Computed values

α-cristobalite SiO2(101) with 4.9 single silanols per nm², band of the rock of CH3 bonded to N (mixed with the bend of NH bonded to C and Hf; the lower in wavenumber of 2 such; one mode per cell) at the reacting site after the step O-HfCl3* + MeNH2 → O-HfCl2(NHMe)* + HCl (earlier: HfCl4 binds at O-H and loses Cl as HCl), 1.6 nm² cell
functional: r2SCAN+rVV10
remark: the product may have lower forms
participation of the named motion in the band: 59 %